Crystal, Space group, System, Theory, Remark, E_surf [J m⁻²]
Au3In, Pmmn, "(100) surface, 4.7 Å film", revPBE+D3, doubtful: it includes the strain energy of another functional's geometry, 1.5
TiRuSi, "Pnma, #62", "(0 0 1) surface plane, 7.2 Å thick film", PET-OMAD-S (machine-learned potential), -, 2.4
Ta₂NbC₃, "Immm, #71", "(0 0 1) surface plane, 9.5 Å thick film", MS2, doubtful: it includes the strain energy of another functional's geometry, 3.6
CoNiGeSi, "Pmn2₁, #31", "(0 1 0) surface plane, 5.3 Å thick film", LDA, doubtful: it includes the strain energy of another functional's geometry, 2.6
Pd₄S, "P4̄2₁c, #114", "(1 0 0) surface plane, 7.7 Å thick film", PBEsol, -, 1.6
rock-salt LaP, -, "(0 0 1) surface plane, 12.1 Å thick film", PBE, -, 0.6
ordered Mg₀.₅Hg₀.₂₅Zn₀.₂₅Te, "R3m, #160", "(112̄0) surface plane, 4.6 Å thick film", PBE, -, 0.2
Al₃PAs₂, "Imm2, #44", "(0 1 0) surface plane, 12.0 Å thick film", MACE-MPA-0 (machine-learned potential), -, 0.6